Calculated properties

* amorphous SiO2 with 4.1 OH/nm², reaction O-H* + Ru(EtCp)2 → O-Ru(EtCp)* + EtCpH (Ru(EtCp)2 = bis(ethylcyclopentadienyl)ruthenium) at a full inhibitor layer of trimethoxy(propyl)silane (bound by Si(nPr)(OMe)3 + H* → SiC5H13O2* + CH4O; 2.8 per nm²), less one molecule per cell,, in-plane cell area 1.45 nm², pressure of the gas 10 Pa: transition-state theory on rev-vdW-DF2//r2SCAN+rVV10 (remark: not checked against measurements; one patch of a glass that a learned potential made; the slab has a lower form; with estimated vibrations) log10 of the net rate per site in s⁻¹, ignoring competing reactions (150 °C) -24.2, log10 of the net rate per site in s⁻¹, ignoring competing reactions (250 °C) -19.8, log10 of the net rate per site in s⁻¹, ignoring competing reactions (350 °C) -17.0